Relaxed structures from a DFT study of an O dangling bond (backed by two Al) near the interface of amorphous Al2O3 on monolayer WSe2

They can include metastable forms and reference structures, such as a clean host or a free molecule. Learned potentials proposed many of the starting structures, and made any amorphous part.

A reaction's end (Al64H8O100Se32W16), relaxed in r2SCAN+rVV10:
220
Lattice="13.1978 0 0 0 11.4296 0 0 0 19.3007" pbc="T T T"
Se 3.971 6.623 1.539
Se 2.313 9.506 1.548
Se 5.622 9.509 1.531
Se 0.686 0.922 1.61
Se 3.968 0.937 1.561
Se 7.282 0.946 1.564
Se 10.579 0.946 1.603
Se 2.312 3.782 1.575
Se 5.624 3.781 1.572
Se 8.919 3.804 1.609
Se 12.206 3.825 1.644
Se 0.657 6.645 1.588
Se 7.284 6.633 1.555
Se 10.572 6.67 1.616
Se 8.933 9.512 1.56
Se 12.215 9.519 1.579
W 3.968 2.837 3.241
W 2.332 5.688 3.231
W 5.623 5.694 3.225
W 3.974 8.537 3.191
W 7.265 8.549 3.203
W 0.674 8.561 3.234
W 2.34 11.401 3.239
W 5.623 11.412 3.216
W 8.915 11.41 3.241
W 0.682 2.842 3.269
W 7.27 2.839 3.253
W 10.561 2.846 3.279
W 8.918 5.706 3.264
W 12.213 5.716 3.286
W 10.571 8.57 3.257
W 12.228 11.41 3.264
Se 0.695 0.927 4.911
Se 3.986 0.928 4.904
Se 7.26 0.925 4.906
Se 10.559 0.924 4.924
Se 2.334 3.796 4.924
Se 5.614 3.796 4.909
Se 8.903 3.796 4.938
Se 12.223 3.796 4.947
Se 3.979 6.648 4.881
Se 0.694 6.656 4.903
Se 7.254 6.666 4.899
Se 10.559 6.675 4.939
Se 2.353 9.48 4.877
Se 5.605 9.495 4.86
Se 8.887 9.496 4.884
Se 12.231 9.509 4.922
H 1.422 7.575 7.04
H 1.726 11.162 7.134
H 9.555 6.24 7.446
O 12.353 0.577 7.682
H 7.455 8.482 7.744
O 6.975 9.328 7.793
O 9.715 10.265 7.768
O 1.491 10.53 7.824
O 1.409 2.217 7.915
O 9.462 5.424 7.944
O 1.337 7.613 8.005
Al 10.635 0.4 8.058
O 6.87 6.11 8.139
O 4.227 7.485 8.121
O 9.102 1.125 8.23
O 6.618 0.432 8.311
O 11.654 3.215 8.349
O 7.07 3.375 8.322
O 12.043 5.986 8.345
O 12.14 8.955 8.35
O 4.286 1.914 8.405
Al 8.036 10.866 8.37
Al 12.977 2.159 8.455
O 4.392 4.714 8.537
Al 5.328 8.914 8.497
O 4.228 10.28 8.614
Al 13.011 10.549 8.592
Al 5.375 3.276 8.706
Al 12.874 7.376 8.732
Al 10.922 4.725 8.837
Al 7.945 4.947 8.817
Al 5.367 6.284 8.897
Al 5.057 0.393 8.991
Al 2.613 1.992 9.083
Al 8.256 2.321 9.116
Al 2.738 7.306 9.053
Al 10.572 9.43 9.056
Al 2.453 10.259 9.373
O 9.313 3.688 9.541
O 11.358 11.015 9.65
O 5.942 7.996 9.834
O 2.309 5.824 9.875
O 9.758 8.186 9.886
O 2.702 0.458 10.025
O 0.727 10.06 10.033
O 8.352 10.457 10.111
O 13.154 1.709 10.228
Al 3.603 4.586 10.203
O 2.888 8.648 10.223
O 2.47 3.162 10.438
O 5.279 3.358 10.536
O 0.115 7.399 10.482
O 5.096 0.598 10.736
O 7.726 1.719 10.654
O 7.592 5 10.668
O 10.638 5.481 10.66
O 4.916 5.896 10.657
Al 11.947 0.694 11.147
Al 1.002 5.949 11.13
Al 8.511 8.932 11.124
Al 9.224 4.409 11.247
O 0.055 4.425 11.267
Al 10.682 7.228 11.29
Al 13.175 9.181 11.387
Al 8.545 0.254 11.454
Al 0.9 2.762 11.508
Al 5.741 7.627 11.51
Al 6.134 1.784 11.559
Al 6.019 4.72 11.596
Al 3.515 0.574 11.671
O 10.23 0.894 11.661
O 11.449 8.828 11.713
O 9.067 7.426 11.986
Al 2.985 8.635 12.014
O 6.885 8.898 12.038
O 10.433 3.441 12.163
Al 11.718 4.692 12.179
O 12.628 10.804 12.248
O 3.601 10.325 12.415
O 2.007 6.187 12.501
O 9.062 10.059 12.495
O 7.05 0.403 12.568
O 1.865 0.973 12.553
O 12.549 1.817 12.649
O 4.374 7.759 12.648
O 1.303 8.839 12.56
O 6.596 3.261 12.657
O 6.435 6.324 12.655
O 11.662 6.445 12.663
O 4.305 1.855 12.807
O 4.505 4.739 13.034
O 1.79 3.43 13.07
O 8.742 5.075 13.137
Al 10.821 9.971 13.078
Al 10.585 1.891 13.227
Al 8.097 6.713 13.176
Al 0.31 0.473 13.482
Al 7.363 9.623 13.619
Al 2.631 5.084 13.722
O 8.727 2.171 13.787
O 12.216 4.26 13.835
Al 4.997 6.439 13.82
Al 2.735 1.931 13.901
Al 5.193 3.185 13.925
Al 7.949 3.739 13.911
O 10.806 0.05 14.058
Al 3.948 10.352 14.146
Al 7.505 0.971 14.155
Al 11.809 7.04 14.296
Al 1.179 8.944 14.3
Al 0.482 3.528 14.379
O 7.892 8.004 14.367
O 10.973 8.66 14.383
O 5.577 9.931 14.639
O 0.491 10.522 14.718
O 3.563 6.169 14.847
O 7.929 10.842 14.805
O 3.331 0.433 14.878
O 0.941 1.84 14.864
O 6.139 1.783 14.942
O 6.55 4.288 14.873
O 2.878 9.076 14.858
O 10.984 2.294 14.985
O 3.66 3.176 14.962
O 1.408 4.884 15.047
O 0.214 7.617 14.957
Al 11.211 4.036 15.329
O 11.101 5.922 15.486
O 5.845 6.932 15.471
Al 10.643 0.626 15.742
O 9.405 4.153 15.924
Al 7.566 7.614 16.108
Al 10.567 8.921 16.128
O 12.8 3.591 16.253
O 8.961 1.18 16.419
Al 4.396 6.411 16.36
Al 5.768 10.123 16.419
O 9.415 7.682 16.541
Al 0.198 10.553 16.548
O 12.248 0.502 16.552
Al 6.623 4.679 16.577
O 9.933 10.454 16.551
Al 8.241 10.888 16.558
Al 3.217 0.501 16.651
Al 6.085 1.743 16.716
Al 0.286 1.835 16.665
Al 3.622 3.462 16.723
Al 0.888 4.795 16.72
Al 9.658 5.909 16.68
Al 3.031 8.941 16.677
Al 0.189 7.785 16.782
O 7.186 9.194 16.842
O 7.772 5.955 16.899
O 12.155 9.049 16.895
Al 8.97 2.8 17.026
O 4.847 4.774 17.007
O 1.345 9.15 17.02
O 4.071 10.367 16.98
O 6.598 0.13 17.098
O 1.513 0.481 17.088
O 4.334 1.853 17.172
O 7.157 3.084 17.273
O 2.026 3.605 17.359
O 3.742 7.583 17.379
O 0.375 6.246 17.484
O 10.246 2.841 18.223
O 10.498 5.446 18.159
H 11.406 5.771 18.219
O 12.793 2.156 18.404
H 11.792 2.35 18.35
H 10.433 3.803 18.392
H 13.186 2.875 18.918

A reaction's end (Al64H8O100Se32W16), relaxed in r2SCAN+rVV10:
220
Lattice="13.1978 0 0 0 11.4296 0 0 0 19.3007" pbc="T T T"
Se 0.574 0.745 1.614
Se 3.863 0.755 1.579
Se 7.174 0.764 1.593
Se 10.467 0.771 1.616
Se 2.204 3.605 1.589
Se 5.517 3.6 1.59
Se 8.809 3.622 1.623
Se 3.86 6.447 1.556
Se 0.544 6.463 1.598
Se 7.174 6.459 1.58
Se 10.46 6.493 1.638
Se 2.204 9.322 1.569
Se 5.515 9.33 1.554
Se 8.822 9.337 1.581
Se 12.104 9.336 1.595
Se 12.092 3.651 1.664
W 2.215 5.513 3.247
W 5.508 5.514 3.242
W 0.56 8.371 3.25
W 3.869 8.356 3.213
W 7.159 8.379 3.23
W 5.513 11.228 3.243
W 0.572 2.663 3.279
W 3.859 2.657 3.256
W 7.163 2.661 3.275
W 10.451 2.67 3.295
W 8.81 5.524 3.281
W 12.108 5.541 3.303
W 10.457 8.396 3.276
W 2.228 11.224 3.251
W 8.81 11.228 3.266
W 12.123 11.233 3.272
Se 3.872 0.75 4.921
Se 7.152 0.745 4.929
Se 10.462 0.75 4.935
Se 0.588 0.752 4.918
Se 2.222 3.62 4.935
Se 5.502 3.617 4.925
Se 0.58 6.471 4.932
Se 3.864 6.467 4.902
Se 7.144 6.488 4.907
Se 2.237 9.299 4.89
Se 5.498 9.313 4.89
Se 8.783 9.319 4.92
Se 12.122 9.332 4.934
Se 8.798 3.619 4.959
Se 12.117 3.619 4.961
Se 10.451 6.499 4.952
H 1.466 8.192 7.139
H 1.773 11.203 7.147
H 9.628 6.283 7.472
O 12.383 0.632 7.689
O 6.913 9.589 7.792
O 9.752 10.307 7.753
O 1.539 10.565 7.834
O 1.439 2.24 7.911
Al 10.658 0.431 8.037
O 9.473 5.479 7.976
H 7.371 7.009 8.019
O 1.368 7.694 7.964
O 9.166 1.206 8.148
O 6.929 6.155 8.149
O 4.276 7.583 8.111
O 7.039 3.476 8.29
O 12.034 6.073 8.345
O 12.184 9.021 8.341
Al 8.016 10.868 8.331
O 4.305 1.969 8.409
O 11.72 3.301 8.37
O 6.78 0.774 8.497
Al 13.006 2.207 8.456
O 4.46 4.825 8.532
Al 5.433 9.035 8.466
Al 13.043 10.614 8.613
Al 5.364 3.341 8.715
Al 12.908 7.442 8.709
O 4.289 10.384 8.661
Al 10.959 4.779 8.851
Al 8.033 4.867 8.866
Al 5.146 0.483 9.014
Al 8.093 2.204 9.035
Al 5.35 6.393 8.953
Al 2.765 7.398 9.015
Al 10.597 9.476 9.036
Al 2.632 2.039 9.093
Al 2.508 10.336 9.395
O 9.269 3.647 9.514
O 11.396 11.056 9.65
O 2.328 5.901 9.817
O 6.011 7.987 9.793
O 9.789 8.224 9.864
O 0.77 10.117 10.044
O 2.718 0.531 10.057
O 8.403 10.531 10.102
O 13.186 1.753 10.229
Al 3.613 4.663 10.204
O 2.937 8.711 10.216
O 2.482 3.241 10.42
O 5.273 3.434 10.535
O 0.147 7.448 10.463
O 7.597 5.048 10.65
O 10.628 5.486 10.645
O 7.78 1.814 10.724
O 4.918 5.962 10.677
O 5.131 0.663 10.758
Al 11.98 0.73 11.142
Al 1.03 5.996 11.098
Al 8.543 8.995 11.099
Al 9.227 4.359 11.221
O 0.071 4.478 11.253
Al 10.691 7.26 11.265
Al 0.005 9.219 11.38
Al 8.585 0.313 11.455
Al 0.915 2.82 11.503
Al 5.779 7.689 11.5
Al 6.178 1.819 11.604
Al 6.027 4.766 11.614
Al 3.548 0.629 11.686
O 10.275 0.919 11.676
O 11.475 8.862 11.701
O 9.077 7.475 11.957
Al 3.02 8.695 12.006
O 6.906 8.97 12.003
O 10.463 3.458 12.157
Al 11.728 4.728 12.166
O 12.655 10.839 12.251
O 3.635 10.376 12.415
O 2.061 6.201 12.455
O 9.091 10.098 12.493
O 7.085 0.427 12.591
O 1.905 1.008 12.572
O 12.59 1.858 12.649
O 6.463 6.378 12.643
O 11.668 6.481 12.64
O 4.409 7.819 12.638
O 1.336 8.87 12.553
O 6.621 3.312 12.668
O 4.341 1.907 12.821
O 4.543 4.789 13.038
O 1.818 3.47 13.062
O 8.765 5.106 13.117
Al 10.855 10.017 13.065
Al 10.62 1.919 13.232
Al 8.132 6.749 13.157
Al 0.348 0.513 13.477
Al 7.407 9.684 13.591
Al 2.664 5.125 13.71
O 8.759 2.21 13.786
O 12.241 4.301 13.821
Al 5.025 6.501 13.813
Al 2.765 1.977 13.911
Al 5.229 3.235 13.939
Al 7.995 3.785 13.937
O 10.837 0.087 14.065
Al 3.979 10.4 14.148
Al 7.547 1.009 14.175
Al 11.829 7.083 14.273
O 7.915 8.048 14.341
Al 1.21 8.988 14.293
Al 0.508 3.571 14.368
O 11.001 8.704 14.369
O 5.608 9.98 14.636
O 0.525 10.566 14.714
O 3.587 6.222 14.835
O 7.967 10.874 14.811
O 3.368 0.48 14.885
O 0.977 1.889 14.866
O 6.581 4.332 14.881
O 0.238 7.658 14.938
O 2.908 9.121 14.853
O 6.176 1.827 14.951
O 11.017 2.334 14.986
O 3.691 3.227 14.966
O 1.434 4.932 15.031
Al 11.239 4.077 15.318
O 11.119 5.961 15.458
O 5.868 6.985 15.459
Al 10.674 0.667 15.748
O 9.415 4.189 15.893
Al 7.591 7.662 16.085
Al 10.596 8.969 16.114
O 12.829 3.637 16.243
O 8.984 1.221 16.411
Al 4.423 6.456 16.35
Al 5.799 10.165 16.414
O 9.442 7.728 16.517
Al 0.231 10.597 16.543
O 12.283 0.547 16.552
Al 6.654 4.721 16.585
O 9.966 10.498 16.562
Al 8.271 10.922 16.563
Al 3.252 0.542 16.657
Al 6.118 1.785 16.726
Al 0.323 1.879 16.656
Al 3.655 3.508 16.727
Al 0.917 4.842 16.706
Al 9.681 5.956 16.655
Al 3.061 8.983 16.672
Al 0.215 7.829 16.764
O 7.215 9.234 16.838
O 7.801 6.004 16.885
O 12.185 9.094 16.88
Al 9.001 2.841 17.019
O 4.879 4.823 17.006
O 1.374 9.19 17.009
O 4.102 10.406 16.982
O 6.629 0.169 17.102
O 1.547 0.522 17.085
O 4.365 1.899 17.178
O 7.189 3.127 17.281
O 2.058 3.661 17.354
O 3.767 7.622 17.374
O 0.396 6.291 17.467
O 10.535 5.481 18.118
O 10.286 2.88 18.204
H 11.44 5.812 18.183
O 12.862 2.199 18.401
H 11.866 2.397 18.363
H 10.473 3.841 18.376
H 0.079 2.901 18.921

A reaction's end (Al64H8O100Se32W16), relaxed in r2SCAN+rVV10:
220
Lattice="13.1978 0 0 0 11.4296 0 0 0 19.3007" pbc="T T T"
Se 4.013 6.653 1.535
Se 2.354 9.536 1.544
Se 5.663 9.539 1.525
Se 0.727 0.952 1.608
Se 4.008 0.967 1.557
Se 7.323 0.976 1.559
Se 10.62 0.974 1.6
Se 2.354 3.812 1.572
Se 5.665 3.81 1.568
Se 8.96 3.834 1.606
Se 12.248 3.853 1.639
Se 0.699 6.675 1.584
Se 7.326 6.662 1.551
Se 10.614 6.698 1.611
Se 8.974 9.541 1.555
Se 12.257 9.549 1.575
W 2.381 0.001 3.236
W 5.664 0.012 3.211
W 8.954 0.009 3.235
W 4.009 2.866 3.237
W 7.311 2.868 3.249
W 2.374 5.717 3.227
W 5.665 5.724 3.221
W 0.715 8.591 3.23
W 4.016 8.567 3.186
W 7.305 8.578 3.198
W 12.268 0.01 3.26
W 0.723 2.872 3.266
W 10.601 2.875 3.275
W 8.959 5.736 3.26
W 12.254 5.745 3.281
W 10.612 8.598 3.252
Se 0.735 0.957 4.909
Se 4.028 0.957 4.899
Se 7.3 0.954 4.901
Se 10.597 0.952 4.92
Se 2.375 3.826 4.921
Se 5.656 3.826 4.905
Se 8.944 3.825 4.934
Se 12.264 3.825 4.943
Se 0.736 6.686 4.896
Se 4.022 6.678 4.877
Se 7.295 6.696 4.895
Se 10.601 6.704 4.936
Se 2.395 9.51 4.874
Se 5.646 9.526 4.854
Se 8.927 9.525 4.878
Se 12.271 9.539 4.918
H 1.407 7.537 7.041
H 1.719 11.143 7.128
H 9.546 6.236 7.448
O 12.346 0.569 7.684
H 7.447 8.473 7.747
O 6.966 9.319 7.795
O 9.708 10.26 7.772
O 1.483 10.519 7.826
O 1.4 2.215 7.919
O 9.452 5.419 7.945
O 1.326 7.601 8.007
Al 10.627 0.395 8.063
O 6.859 6.102 8.138
O 4.217 7.478 8.124
O 9.093 1.119 8.231
O 6.609 0.425 8.31
O 11.642 3.205 8.349
O 7.059 3.368 8.323
O 12.034 5.977 8.347
O 4.277 1.906 8.407
O 12.129 8.947 8.352
Al 8.027 10.859 8.371
Al 12.968 2.152 8.456
O 4.382 4.706 8.539
Al 5.319 8.906 8.5
O 4.22 10.273 8.616
Al 13.002 10.54 8.592
Al 5.365 3.269 8.708
Al 12.863 7.368 8.735
Al 10.912 4.717 8.837
Al 7.935 4.94 8.816
Al 5.357 6.276 8.898
Al 5.049 0.386 8.992
Al 2.603 1.985 9.085
Al 8.246 2.314 9.116
Al 2.727 7.298 9.055
Al 10.562 9.424 9.06
Al 2.444 10.251 9.375
O 9.303 3.682 9.541
O 11.349 11.008 9.652
O 5.934 7.987 9.836
O 2.3 5.817 9.878
O 9.746 8.179 9.887
O 2.691 0.451 10.026
O 0.717 10.052 10.034
O 8.341 10.45 10.112
O 13.143 1.702 10.23
Al 3.593 4.579 10.206
O 2.878 8.641 10.224
O 2.461 3.154 10.441
O 5.269 3.35 10.537
O 0.104 7.392 10.485
O 5.086 0.591 10.737
O 7.715 1.712 10.655
O 7.581 4.993 10.668
O 10.627 5.474 10.661
O 4.906 5.889 10.659
Al 11.937 0.687 11.149
Al 0.991 5.941 11.132
Al 8.498 8.925 11.125
Al 9.213 4.402 11.248
O 0.043 4.417 11.268
Al 10.67 7.22 11.291
Al 13.164 9.174 11.388
Al 8.534 0.247 11.455
Al 0.889 2.755 11.509
Al 5.729 7.619 11.511
Al 6.123 1.777 11.56
Al 6.009 4.712 11.598
Al 3.504 0.567 11.672
O 10.219 0.887 11.662
O 11.438 8.821 11.713
O 9.055 7.419 11.987
Al 2.974 8.628 12.015
O 6.872 8.891 12.04
O 10.421 3.434 12.164
Al 11.707 4.685 12.18
O 12.617 10.796 12.249
O 3.59 10.317 12.416
O 1.994 6.179 12.505
O 9.05 10.051 12.496
O 7.039 0.397 12.569
O 1.853 0.966 12.555
O 4.362 7.751 12.649
O 1.292 8.831 12.562
O 12.537 1.809 12.651
O 6.585 3.254 12.659
O 6.424 6.316 12.657
O 11.649 6.438 12.665
O 4.294 1.848 12.808
O 4.493 4.731 13.035
O 1.777 3.422 13.072
O 8.731 5.067 13.138
Al 10.809 9.963 13.079
Al 10.574 1.883 13.227
Al 8.086 6.706 13.177
Al 0.298 0.466 13.484
Al 7.351 9.615 13.62
Al 2.618 5.076 13.724
O 8.716 2.164 13.788
O 12.204 4.253 13.836
Al 4.985 6.431 13.822
Al 2.723 1.924 13.902
Al 5.182 3.178 13.926
Al 7.939 3.732 13.914
O 10.794 0.042 14.059
Al 3.935 10.344 14.147
Al 7.494 0.963 14.156
Al 11.796 7.032 14.298
Al 1.167 8.936 14.301
Al 0.469 3.519 14.38
O 7.88 7.996 14.369
O 10.961 8.652 14.384
O 5.565 9.923 14.64
O 0.479 10.514 14.72
O 3.551 6.161 14.848
O 7.916 10.834 14.806
O 3.318 0.425 14.879
O 0.928 1.832 14.866
O 6.127 1.775 14.942
O 6.537 4.28 14.874
O 2.866 9.069 14.86
O 10.972 2.287 14.986
O 3.648 3.169 14.963
O 1.396 4.875 15.05
O 0.202 7.608 14.959
Al 11.198 4.028 15.33
O 11.088 5.913 15.488
O 5.832 6.924 15.473
Al 10.63 0.619 15.743
O 9.39 4.145 15.922
Al 7.552 7.606 16.11
Al 10.554 8.913 16.129
O 12.786 3.583 16.255
O 8.947 1.172 16.419
Al 4.382 6.403 16.361
Al 5.755 10.116 16.421
O 9.401 7.674 16.542
Al 0.185 10.545 16.549
O 12.236 0.493 16.552
Al 6.609 4.671 16.579
O 9.92 10.446 16.552
Al 8.228 10.88 16.559
Al 3.204 0.493 16.653
Al 6.071 1.735 16.717
Al 0.273 1.827 16.667
Al 3.608 3.454 16.724
Al 0.874 4.786 16.723
Al 9.644 5.902 16.681
Al 3.018 8.934 16.678
Al 0.176 7.777 16.784
O 7.173 9.187 16.843
O 7.759 5.947 16.901
O 12.142 9.04 16.897
Al 8.955 2.792 17.024
O 4.833 4.766 17.009
O 1.332 9.142 17.022
O 4.058 10.359 16.982
O 6.585 0.122 17.099
O 1.5 0.472 17.089
O 4.321 1.845 17.172
O 7.143 3.076 17.273
O 2.012 3.595 17.36
O 3.729 7.575 17.381
O 0.361 6.237 17.486
O 10.232 2.834 18.219
O 10.482 5.439 18.161
H 11.39 5.765 18.221
H 11.777 2.341 18.349
O 12.778 2.146 18.404
H 10.419 3.796 18.39
H 13.17 2.865 18.92

A reaction's end (Al64H8O100Se32W16), relaxed in r2SCAN+rVV10:
220
Lattice="13.1978 0 0 0 11.4296 0 0 0 19.3007" pbc="T T T"
Se 0.616 0.77 1.628
Se 3.907 0.779 1.596
Se 7.216 0.787 1.611
Se 10.507 0.793 1.633
Se 2.248 3.63 1.605
Se 5.561 3.624 1.611
Se 8.85 3.649 1.643
Se 0.588 6.487 1.614
Se 3.904 6.468 1.577
Se 7.217 6.481 1.6
Se 2.246 9.347 1.583
Se 5.56 9.352 1.573
Se 8.861 9.357 1.6
Se 12.145 9.36 1.609
Se 12.134 3.674 1.678
Se 10.5 6.515 1.654
W 3.909 8.381 3.227
W 0.615 2.688 3.293
W 3.9 2.681 3.274
W 7.206 2.683 3.294
W 10.493 2.694 3.311
W 2.256 5.535 3.265
W 5.556 5.538 3.263
W 8.851 5.549 3.303
W 12.15 5.565 3.318
W 0.602 8.396 3.264
W 7.201 8.397 3.252
W 10.499 8.418 3.292
W 2.269 11.247 3.266
W 8.851 11.249 3.284
W 5.556 11.25 3.261
W 12.164 11.257 3.287
Se 0.63 0.776 4.932
Se 3.913 0.772 4.937
Se 7.195 0.767 4.947
Se 10.503 0.773 4.949
Se 5.545 3.638 4.944
Se 0.62 6.497 4.948
Se 3.906 6.492 4.917
Se 7.189 6.509 4.939
Se 2.278 9.323 4.905
Se 5.536 9.333 4.905
Se 8.825 9.339 4.939
Se 12.164 9.357 4.949
Se 2.263 3.642 4.953
Se 8.842 3.642 4.979
Se 12.16 3.643 4.974
Se 10.496 6.522 4.971
H 1.575 8.096 7.155
H 1.808 11.206 7.154
H 9.525 6.393 7.564
O 12.396 0.634 7.689
O 6.92 9.737 7.68
O 9.778 10.321 7.743
O 1.571 10.574 7.846
O 1.435 2.238 7.912
Al 10.671 0.438 8.036
O 9.461 5.519 7.961
O 1.456 7.681 8.023
O 9.159 1.197 8.156
O 4.382 7.587 8.229
O 11.717 3.314 8.348
O 7.013 3.501 8.287
O 12.068 6.08 8.34
O 6.918 6.245 8.317
O 12.217 9.013 8.334
Al 8.04 10.948 8.304
O 4.278 1.896 8.409
O 4.31 4.671 8.436
Al 5.552 9.042 8.416
O 6.773 0.846 8.516
Al 13.001 2.217 8.451
Al 13.065 10.614 8.611
Al 5.345 3.256 8.68
Al 5.267 6.12 8.681
Al 12.954 7.44 8.714
O 4.346 10.328 8.708
Al 10.95 4.804 8.806
Al 7.992 4.94 8.847
Al 5.162 0.452 9.034
Al 8.096 2.244 9.027
Al 10.618 9.466 9.01
Al 2.612 2.003 9.1
Al 2.83 7.394 9.117
H 6.906 7.392 9.209
O 9.267 3.661 9.448
Al 2.527 10.315 9.409
O 11.409 11.047 9.644
O 6.479 8.165 9.802
O 9.777 8.244 9.843
O 2.384 5.885 9.889
O 0.786 10.098 10.042
O 2.731 0.503 10.073
O 8.354 10.556 10.078
O 13.177 1.751 10.223
Al 3.616 4.59 10.216
O 2.983 8.725 10.264
O 2.457 3.201 10.431
O 5.203 3.508 10.49
O 5.026 6.061 10.506
O 0.19 7.448 10.466
O 10.621 5.489 10.62
O 7.807 1.832 10.727
O 7.627 4.997 10.678
O 5.139 0.686 10.774
Al 8.434 8.991 11.031
Al 11.98 0.716 11.134
Al 1.031 5.99 11.125
Al 9.247 4.322 11.156
Al 10.632 7.27 11.248
O 0.061 4.48 11.257
Al 8.597 0.298 11.444
Al 5.804 7.65 11.446
Al 0.005 9.21 11.38
Al 0.89 2.813 11.508
Al 6.235 1.772 11.634
Al 6.04 4.78 11.563
Al 3.547 0.636 11.702
O 10.277 0.912 11.664
O 11.471 8.847 11.694
O 8.993 7.469 11.892
Al 3.031 8.716 12.048
O 6.831 8.989 12.045
O 10.461 3.452 12.13
Al 11.709 4.74 12.158
O 12.653 10.832 12.242
O 3.651 10.388 12.442
O 2.007 6.22 12.509
O 9.064 10.078 12.451
O 7.106 0.432 12.6
O 1.895 1.001 12.578
O 12.584 1.852 12.644
O 6.593 3.308 12.633
O 6.462 6.359 12.615
O 11.605 6.484 12.637
O 4.412 7.778 12.579
O 1.338 8.887 12.559
O 4.316 1.91 12.831
O 4.516 4.799 12.953
Al 10.82 9.999 13.046
O 1.795 3.47 13.065
Al 10.614 1.919 13.216
O 8.782 5.118 13.17
Al 8.129 6.739 13.154
Al 0.338 0.502 13.472
Al 7.395 9.669 13.597
Al 2.638 5.119 13.717
O 8.751 2.224 13.767
O 12.219 4.306 13.816
Al 5.019 6.491 13.778
Al 2.74 1.98 13.918
Al 5.203 3.236 13.904
Al 7.959 3.785 13.892
O 10.807 0.075 14.047
Al 7.569 1.006 14.196
Al 3.973 10.419 14.174
Al 11.801 7.079 14.27
O 7.924 8.04 14.336
Al 1.193 8.984 14.296
Al 0.484 3.573 14.373
O 10.971 8.701 14.366
O 5.592 9.984 14.664
O 0.511 10.564 14.715
O 6.546 4.327 14.849
O 3.596 6.201 14.814
O 2.901 9.118 14.845
O 7.967 10.855 14.806
O 3.347 0.492 14.902
O 6.172 1.82 14.934
O 0.962 1.89 14.869
O 3.677 3.253 14.947
O 0.213 7.656 14.931
O 11.007 2.328 14.97
O 1.417 4.928 15.042
Al 11.218 4.076 15.318
O 5.865 6.986 15.428
O 11.111 5.961 15.472
Al 10.657 0.66 15.729
O 9.425 4.183 15.928
Al 7.585 7.655 16.077
Al 10.578 8.966 16.114
O 12.809 3.631 16.245
Al 4.427 6.457 16.327
O 8.955 1.219 16.372
Al 5.779 10.155 16.437
O 12.261 0.541 16.54
O 9.43 7.723 16.529
Al 0.21 10.591 16.542
Al 6.642 4.712 16.557
O 9.951 10.499 16.566
Al 8.254 10.909 16.56
Al 3.229 0.546 16.673
Al 6.101 1.779 16.707
Al 0.298 1.873 16.655
Al 3.643 3.517 16.715
Al 0.899 4.836 16.716
Al 9.671 5.947 16.666
Al 3.046 8.98 16.668
Al 0.193 7.82 16.758
O 7.203 9.226 16.84
O 7.784 5.995 16.865
O 12.168 9.091 16.877
Al 8.984 2.83 17.018
O 4.872 4.826 16.991
O 1.358 9.18 16.996
O 4.078 10.408 16.993
O 6.615 0.165 17.101
O 1.522 0.517 17.092
O 4.35 1.905 17.165
O 7.172 3.122 17.261
O 2.049 3.658 17.354
O 3.774 7.623 17.353
O 0.388 6.29 17.472
O 10.503 5.465 18.142
O 10.255 2.845 18.22
H 11.401 5.809 18.231
O 12.829 2.18 18.401
H 11.83 2.368 18.364
H 10.444 3.805 18.392
H 0.032 2.88 18.934
